First-principles data

formula	space group	case	theory	remark	result
ordered Hf0.5Zr0.5VS4	P2/m	without spin polarization	LDA (VWN)	doubtful	density of states within about 0.4 eV of the Fermi level 0.580 states/eV per atom
tetragonal WO3	P4/ncc	-	PBEsol	-	energy relative to the P21/c structure 2.47 meV/atom
ordered Ga0.75Al0.25As	Pmm2	uniaxial strain ∥ [100]: +1%	GFN1-xTB (tight binding)	-	volume 23.5 Å³ per atom
Ga2BiLaO6	P4/mmm	-	SevenNet-l3i5 (machine-learned potential)	-	elastic constant C44 94.09 GPa; Poisson's ratio (Hill average) 0.299; longitudinal speed of sound in a polycrystal 6.035 km/s; transverse speed of sound in a polycrystal 3.229 km/s; elastic Debye temperature 469.9 K
Zn2CdSe3	P3m1	-	Stillinger-Weber (force field)	-	shear modulus (Hill average) 29.74 GPa; Young's modulus (Hill average) 76.93 GPa; elastic constant C11 114.4 GPa; elastic constant C12 45.23 GPa; elastic constant C13 36.55 GPa; elastic constant C33 96.55 GPa
PbCrSr2O6	Fm-3m	-	PBEsol	-	density of states within about 0.2 eV of the Fermi level 0.512 states/eV per atom; spin polarisation near the Fermi level 99.44 %; largest spin moment on one atom 1.879 μB
silver indium selenide	I4_1/amd	-	PBEsol	-	density of states within about 0.2 eV of the Fermi level 0.258 states/eV per atom; energy relative to the I-42d structure 52.69 meV/atom
Ge7C	P3m1	-	PET-OMat-S (machine-learned potential)	without LO-TO splitting	top optical phonon 575 cm⁻¹